DFT results

crystal	symmetry	theory	result
monoclinic TaV2Te6	C2/m	r²SCAN+rVV10	Te 5p orbital occupancy per atom 4.3; mean energy of the filled tellurium 5p states measured from the Fermi level -2.74 eV
Y2Pd2Zn15	R-3m	r2SCAN	intraband plasma frequency 4.35 eV; √⟨v_F²⟩ 5.75 ×10⁵ m/s; ρλ 16.1 ×10⁻¹⁶ Ω m²; minimum unscreened plasma frequency 3.85 eV; highest plasma frequency ωp in any direction 5.22 eV; ρλ along the most favorable axis 11.6 ×10⁻¹⁶ Ω m²
monoclinic Sr2RhSbO6	P21/c	r2SCAN	energy above the hull (EAH) 19 meV atom⁻¹; cohesive energy Ec 5.00 eV per atom; ρ_calc 6.54 g/cc; formation energy per atom including spin-orbit coupling -2.133 eV per atom
tetragonal VCo4Al5	P4/mmm	r2SCAN	d ln μ/d ln V of the magnetic moment μ 3.71; bulk modulus under hydrostatic loading 154 GPa